DFT results

| Crystal | Space group | System | Functional | Remark | Tantalum Bader net charge at a total defect charge of -1 [e] |
|---|---|---|---|---|---|
| Ga3AlP4 | P-43m | Ta on Ga's site, an ordered alloy | r²SCAN | this charge state isn't settled | 1.32 |